{"compound": "orthorhombic Hf0.5Zr0.5O2(100) on amorphous SiO2", "system": "Si atom (bonded to 3 O at 1.63 to 1.70 Å and 1 Al at 2.53 Å; bonded to the added Al; at the interface) at an O vacancy with 2 Al in place of Hf and Zr beside it (charge -2; 1.0 Å into the orthorhombic Hf0.5Zr0.5O2 from the interface) in a stack", "method": "r2SCAN ΔSCF on HSE06 geometries", "remark": "atoms' shifts narrowly missed their lab check; one small model of the interface; the alloy is an ordered stand-in; the frozen core made Si's shifts 12% too large in test molecules", "change in the same atom's Si 2p binding energy on introducing the defect [eV]": -2.01}
{"compound": "SiO2 on (110)-oriented Si0.75Ge0.25 strained to match the silicon lattice", "system": "Si atom (bonded to 4 O at 1.59 to 1.63 Å; 3.4 Å from the defect's centre; 2.5 Å into the amorphous SiO2 from the interface) at interstitial H (charge -1; 0.1 Å into the Si0.75Ge0.25 from the interface) in a stack", "method": "HSE06 ΔSCF", "remark": "atoms' shifts narrowly missed their lab check; one small model of the interface; the frozen core made Si's shifts 12% too large in test molecules; includes this model's interface dipole", "shift in the silicon 2p core-electron binding energy from its mean inside the pristine Si0.75Ge0.25 [eV]": 2.68}
{"compound": "SiO2-covered Si(001) (model #3)", "system": "Si atom (bonded to 2 O at 1.64 Å, 1 N at 1.68 Å and 1 Si at 2.29 Å; bonded to the added N; 0.6 Å into the Si from the interface) at a regular Si-Si bond with added NH (charge 0; 1.2 Å into the Si from the interface) in a stack", "method": "r2SCAN ΔSCF on HSE06 geometries", "remark": "atoms' shifts narrowly missed their lab check; one small model of the interface; the frozen core made Si's shifts 12% too large in test molecules", "change in the same atom's Si 2p binding energy on introducing the defect [eV]": 0.35}
{"compound": "SiO2 on (001)-oriented Si0.5Ge0.5 strained to match the silicon lattice", "system": "Si atom (bonded to 1 H at 1.62 Å, 2 Si at 2.33 to 2.34 Å and 2 Ge at 2.37 to 2.58 Å; bonded to the added H; 8.9 Å into the Si0.5Ge0.5 from the interface) at interstitial H (charge -1; 7.9 Å into the Si0.5Ge0.5 from the interface) in a stack", "method": "r2SCAN ΔSCF on HSE06 geometries", "remark": "atoms' shifts narrowly missed their lab check; one small model of the interface; the alloy is an ordered stand-in; the frozen core made Si's shifts 12% too large in test molecules", "change in the same atom's Si 2p binding energy on introducing the defect [eV]": -0.46}
{"compound": "HfZrO4", "space_group": "Pc", "system": "Si on Hf's site next to Ta on Hf's site, polar orthorhombic phase, Hf and Zr in alternate (001) planes, charge +1, atom: Si with 4 O at 1.65 to 1.70 Å, part of the defect", "method": "HSE06 ΔSCF on r2SCAN geometries", "remark": "such values missed their lab check; the frozen core may make Si's shifts 10 to 20% too large", "ΔE_B(Si 2p) relative to Si_Hf (q = 0) [eV]": -0.05}
{"compound": "SiO2 on Si3N4", "system": "Si atom (bonded to 3 O at 1.60 to 1.62 Å and 1 N at 1.69 Å; 4.2 Å from the defect's centre; 0.4 Å into the amorphous SiO2 from the interface) at interstitial O (charge 0; 0.5 Å into the amorphous Si3N4 from the interface) in a stack", "method": "HSE06 ΔSCF", "remark": "atoms' shifts narrowly missed their lab check; one small model of the interface; the frozen core made Si's shifts 12% too large in test molecules", "change in the same atom's Si 2p binding energy on introducing the defect [eV]": -0.02}
{"compound": "Si4O5N2/Si(001) interface", "system": "Si atom (bonded to 3 O at 1.59 to 1.73 Å and 1 N at 1.68 Å; 1.8 Å from the defect's centre; 1.4 Å into the amorphous Si4O5N2 from the interface) at an N vacancy (charge +1; 1.9 Å into the amorphous Si4O5N2 from the interface) in a stack", "method": "r2SCAN ΔSCF on HSE06 geometries", "remark": "atoms' shifts narrowly missed their lab check; one small model of the interface; atoms move off their sites; the frozen core made Si's shifts 12% too large in test molecules; includes this model's interface dipole", "BE(Si 2p) − mean BE(Si 2p inside defect-free Si) [eV]": 4.32}
{"compound": "alpha-Al2O3", "system": "(Ca_Al–Si_Al) defect complex, charge -2, atom: Si with 3 O at 1.67 to 1.74 Å, part of the defect", "method": "HSE06 ΔSCF on r2SCAN geometries", "remark": "such values missed their lab check; the frozen core may make Si's shifts 10 to 20% too large", "ΔE_B(Si 2p) relative to Si_Al (q = +1) [eV]": -3.81}
{"compound": "HfO2/Si(001) interface", "system": "Si atom (bonded to 1 F at 1.61 Å and 3 Si at 2.34 to 2.40 Å; bonded to the added F; 0.7 Å into the Si from the interface) at a Si dangling bond (backed by three Si) with added F (charge 0; 0.1 Å into the amorphous HfO2 from the interface) in a stack", "method": "HSE06 ΔSCF", "remark": "atoms' shifts narrowly missed their lab check; one small model of the interface; the frozen core made Si's shifts 12% too large in test molecules", "BE(Si 2p) − mean BE(Si 2p inside defect-free Si) [eV]": 1.10}
{"compound": "HfSiO4/Si(001) interface", "system": "Si atom (bonded to 3 O at 1.62 to 1.65 Å and 1 Si at 2.39 Å; 1.2 Å from the defect's centre; 6.1 Å into the amorphous HfSiO4 from the interface) at an O vacancy (charge 0; 5.7 Å into the amorphous HfSiO4 from the interface) in a stack", "method": "HSE06 ΔSCF", "remark": "atoms' shifts narrowly missed their lab check; one small model of the interface; the frozen core made Si's shifts 12% too large in test molecules; includes this model's interface dipole", "BE(Si 2p) − mean BE(Si 2p inside defect-free Si) [eV]": 2.55}
{"compound": "Hf0.5Zr0.5O2/SiO2/Si(001)", "system": "Si atom (bonded to 4 O at 1.60 to 1.68 Å; 3.9 Å from the defect's centre; 2.6 Å into the amorphous SiO2 from the SiO2/Hf0.5Zr0.5O2 interface nearest the channel's lower face) at interstitial H (charge +1; 2.8 Å into the amorphous SiO2 from the SiO2/Hf0.5Zr0.5O2 interface nearest the channel's lower face) in a stack", "method": "PBEsol ΔSCF on HSE06 geometries", "remark": "atoms' shifts narrowly missed their lab check; one small model of the interface; a final state kept from drawing electrons into an empty level; the frozen core made Si's shifts 12% too large in test molecules", "change in the same atom's Si 2p binding energy on introducing the defect [eV]": 0.21, "Si 2p ΔBE, initial-state part (with defect minus without, same atom) [eV]": 0.22, "final-state (screening) contribution to the Si 2p binding energy shift relative to the same atom in the defect-free structure [eV]": -0.01}
{"compound": "pseudomorphic Si/Si0.75Ge0.25(001)", "system": "Si atom (bonded to 4 Si at 2.35 to 2.37 Å; 2.9 Å from the defect's centre; 7.6 Å into the Si0.75Ge0.25 from the interface) at interstitial H (charge -1; 7.7 Å into the Si0.75Ge0.25 from the interface) in a stack", "method": "PBEsol ΔSCF on HSE06 geometries", "remark": "atoms' shifts narrowly missed their lab check; one small model of the interface; the frozen core made Si's shifts 12% too large in test molecules", "change in the same atom's Si 2p binding energy on introducing the defect [eV]": -0.23, "Si 2p ΔBE, initial-state part (with defect minus without, same atom) [eV]": -0.23, "final-state (screening) contribution to the Si 2p binding energy shift relative to the same atom in the defect-free structure [eV]": 0.00}